With r2SCAN meta-GGA, we obtain for Al4 Co2 Mn1(01-15) (space group R-3m, #166) a surface energy of 2.00 J/m².
Calculations on Bi4 O17 Sr8 (space group Cm, #8) with r2SCAN meta-GGA yield a volume of 16.4 Å³ per atom.
With r2SCAN meta-GGA, we obtain for Bi2 Gd1 Th1 (space group R-3m, #166) a shear modulus of 34 GPa and a Young's modulus of 86 GPa.
With an optimally tuned hybrid (PBE-based), we obtain for zincblende CuCl a tuned share of exact exchange at short range of 32.8 % and a spread of the Wannier function that it's tuned on of 1.24 Å².
With r2SCAN+U, we obtain for Ca1 O6 Te1 V1 (space group P-31c, #163) a magnetic moment of 0.00 μB per atom.
With the RPA on the bulk modulus (on r2SCAN's orbitals), we obtain for C5 Ti8 (space group R-3m, #166) a bulk modulus by the RPA of 177 GPa.
With r2SCAN meta-GGA, we obtain for B2 C2 Sr1 (space group I4/mcm, #140) a bulk modulus of 135 GPa.
Calculations on ordered Zr0.8Ti0.2N (space group I4/m, #87) with r2SCAN meta-GGA yield a volume of 11.6 Å³ per atom.
Calculations on Ba1 S3 (space group P-42_1m, #113) with r2SCAN meta-GGA yield a formation energy of -1.28 eV per atom.
With r2SCAN meta-GGA, we obtain for Co14 Fe1 Ga1 (space group Cmmm, #65) a magnetic moment of 1.82 μB per atom.
With r2SCAN meta-GGA, we obtain for Au3 In1 Li1 (space group Cm, #8) a bulk modulus of 102 GPa.
Calculations on Mn5As4 (space group Cmc21) with r2SCAN meta-GGA yield a formation energy of -0.42 eV per atom.
With PBEsol+DMFT at 600 K, we obtain for Cu1 Li2 O2 (space group Immm, #71) (double counting: following, bands: pbesol, kelvin: 600) a magnetic ions' share of the states at the poorer edge of the gap by DMFT, taken as 0 if there is no gap or a wide band sets it of 34 %.
With diffusion Monte Carlo on cohesion (with LDA's fixed nodes, against r2SCAN), we obtain for Kurrol's salt (NaPO3) (space group P2_1/c, #14) a correction by diffusion Monte Carlo to the cohesive energy of 0.00 eV per atom.
Calculations on PbZrO4 (space group P2/c) with r2SCAN meta-GGA yield a volume of 13.1 Å³ per atom.
Calculations on TaMo2 (space group I4/mmm) with r2SCAN meta-GGA yield a magnetic moment of 0.00 μB per atom.
With HSE06 hybrid DFT, we obtain for Mg4ZnO5 (space group I4/m) a calculated least direct gap of 5.73 eV, a density of 4.30 g/cm³ and an energy above competing phases of 23 meV/atom.
Calculations on Pu1 Sb3 (space group C2/m, #12) with r2SCAN meta-GGA (remark: with spin-orbit coupling) yield an energy above competing phases of 116 meV/atom.
Calculations on Lu3 Ni6 Si2 (space group Im-3m, #229) with r2SCAN meta-GGA yield a shear modulus of 83 GPa and a Young's modulus of 208 GPa.
With r2SCAN with spin-orbit coupling, self-consistent, we obtain for I6 Mg1 Mn2 (space group P-31m, #162) a self-consistent anisotropy constant K in r2SCAN of 0.07 MJ/m³ and a self-consistent anisotropy energy per magnetic atom in r2SCAN of 0.070 meV.
Calculations on MgSn2O5 (space group C2/c) with the RPA on formation and cohesion (on r2SCAN's orbitals) (remark: from white Sn) yield a formation energy by the RPA of -2.18 eV per atom.
Calculations on Ca4 I5 P1 (space group C2/m, #12) with r2SCAN meta-GGA yield a formation energy of -1.78 eV per atom.
With r2SCANh, we obtain for Ba2 Cu1 O6 Te1 (space group I4/mmm, #139) a largest atomic moment of 0.74 μB, a magnetisation of 0.00 T and a lead of parallel spins over the best other order of -22 meV per magnetic atom.
Calculations on Cu1 I1 Y1(0001) (space group P-3m1, #164) with r2SCAN+rVV10 yield a surface energy of 0.12 J/m².